Simulation summary

bare anatase-phase TiO2 (101) substrate, surface Ti atom (bonded to 5 O, and to N of the adsorbate; 0.7 Å below the adsorbate-free surface's top heavy atom; one of 2 alike) beside intact adsorbed SiMe2(NMe2)2, adsorbed at a surface density of 0.86 × 10¹⁴ per cm² / HSE06 ΔSCF on r2SCAN+rVV10 geometries (remark: its lab check passed, but had no case like this; its calibration, in a metal, may not carry over; less sure, as electrons probably drifted into a level that the hole pulls down; less sure for a transition metal in a compound) / binding energy Eb of the titanium 2p3/2 level with respect to the vacuum level of the surface without adsorbates (calibrated to one measured line) 463.57 eV
pristine (001) facet of C54-type TiSi2, surface Ti atom (bonded to H and 8 Si, and to Si of the adsorbate; level with the adsorbate-free surface's top heavy atom; one of 2 alike) beside intact adsorbed SiH3, adsorbed at a surface density of 0.64 × 10¹⁴ per cm² / RPBE ΔSCF on r2SCAN+rVV10 geometries (remark: its lab check passed, but had no case like this; the thin slab distorts; the surface is metastable, as it has a lower form; its calibration, in a metal, may not carry over) / binding energy of the Ti 2p3/2 photoemission line (zero at the Fermi level, calibrated using one measured line) 453.91 eV
pristine TiN (100) facet, surface Ti atom (bonded to 5 N, and to Cl of the adsorbate; 0.1 Å below the adsorbate-free surface's top heavy atom; one of 3 alike) beside the adsorbed product of the step AlCl3 → AlCl2* + Cl*, adsorbed at a surface density of 0.86 × 10¹⁴ per cm² / r2SCAN ΔSCF on r2SCAN+rVV10 geometries (remark: its lab check passed, but had no case like this; its calibration, in a metal, may not carry over; the product may have lower forms) / binding energy of the Ti 2p3/2 photoemission line (zero at the Fermi level, calibrated using one measured line) 454.90 eV
bare Ti(0001) surface, surface Ti atom (bonded to 9 Ti, and to Cl and Si of the adsorbate; 0.1 Å above the adsorbate-free surface's top heavy atom) beside reacted SiMe3Cl (split into C3H7Si (on Ti), 2 × H (on Ti) and Cl (on Ti)), adsorbed at a surface density of 0.84 × 10¹⁴ per cm² / PBEsol ΔSCF on r2SCAN+rVV10 geometries (remark: its lab check passed, but had no case like this; other products may be lower) / binding energy of the Ti 2p3/2 photoemission line (zero at the Fermi level, calibrated using one measured line) 453.83 eV / ΔEB(Ti 2p3/2) relative to the substrate line 0.10 eV